1. Li2MnCo3O8 in R3m: DFT-PBE (remark: doubtful) formation energy per atom -1.38 eV per atom